Simulation summary

[HSE06] TaNb14Sn (#123), neutral Ta antisite on the Nb site (site 2 of 5), cell size N_atoms = 32: electronic density of states near the Fermi level (within about 0.4 eV) = 0.904 states/eV per atom
[r²SCAN] Ba2SnBi2 (P4/mbm), (100) surface, 16.8 Å film: work function φ = 3.00 eV